NiV2O6 (space group C2/c, no. 15) by HSE06 -> calculated smallest valence-to-conduction band separation at the same k-point 3.93 eV
YIn2AlS6 (space group C2/c, no. 15) by r2SCAN+rVV10 -> average electron effective mass 0.80 m₀
Cu2Fe3Sb(PO4)6 (space group P1, no. 1) by r2SCAN+U -> average electron effective mass 19.00 m₀
K3HCl2 (space group P-3m1, no. 164) by r2SCAN+rVV10 -> m_n* parallel to the (001) plane 0.53 m₀, m_e* along c 0.43 m₀
NiIr2InB (space group P4/mmm) by r2SCAN -> D(E_F) 0.25 per eV per atom
Zr2GaN (space group R3m, no. 160) by r2SCAN -> occupation n_2p per N atom 4.0, occupied N 2p band center relative to the Fermi level -5.25 eV
CePdGa6 (space group P4/mmm, no. 123) by r2SCAN -> E_form -0.55 eV/atom
PdHf3S6 (space group R-3) by r2SCAN -> real part of the dielectric constant at a wavelength of 633 nm 4.6, Im(ε) at 633 nm 7.5
CsLaCdSe3 (space group Cmcm, no. 63) by r2SCAN+rVV10 -> nearest-neighbour bond length d(Cd–Se) 2.61 Å, nearest-neighbour bond length d(La–Se) 3.02 Å, nearest-neighbour bond length d(Cs–Se) 3.62 Å
C7H6INO4S (space group P2_1/c, no. 14) by r2SCAN+rVV10 -> nearest-neighbour bond length d(H–O) 0.97 Å, nearest-neighbour bond length d(C–H) 1.08 Å, nearest-neighbour bond length d(C–O) 1.22 Å, C–C nearest-neighbor distance 1.38 Å, nearest-neighbour bond length d(C–N) 1.38 Å, nearest-neighbour bond length d(O–S) 1.44 Å
TlMnPuCl6 (space group P-31c, no. 163) by r2SCAN+U+rVV10 -> calculated smallest valence-to-conduction band separation at the same k-point 1.08 eV, calculated E_g^SOC 0.93 eV
Mn3FePd12 (space group P4/mmm, no. 123) by r2SCAN -> ρλ along the worst axis 10.3 ×10⁻¹⁶ Ω m², current spin polarisation P 41 %